Simulation summary

LaFeRhSi2 (No. 119) by DFT (r2SCAN) -> field gradient Vzz (Rh) 0.65 ×10²¹ V/m², field gradient's asymmetry (Rh) 0.49, field gradient Vzz (Si) 3.06 ×10²¹ V/m², field gradient's asymmetry (Si) 0.40
RbThBS4 (No. 11) by DFT (r2SCAN) -> field gradient Vzz (Rb) 3.45 ×10²¹ V/m², field gradient's asymmetry (Rb) 0.56, quadrupole coupling size (Rb) 11.1 MHz, highest NQR line (Rb) 5.85 MHz, field gradient Vzz (Th) -26.2 ×10²¹ V/m², field gradient's asymmetry (Th) 0.88
NbPd5P (No. 123) by DFT (r2SCAN) -> field gradient Vzz (Nb) 5.27 ×10²¹ V/m², field gradient's asymmetry (Nb) 0.00, quadrupole coupling size (Nb) 40.8 MHz, highest NQR line (Nb) 6.80 MHz, field gradient Vzz (P) 3.60 ×10²¹ V/m², field gradient's asymmetry (P) 0.00
Hf3CoAl3Ge2 (No. 189) by DFT (r2SCAN) -> field gradient Vzz (Ge) -4.68 ×10²¹ V/m², field gradient's asymmetry (Ge) 0.00, quadrupole coupling size (Ge) 22.2 MHz, highest NQR line (Ge) 3.70 MHz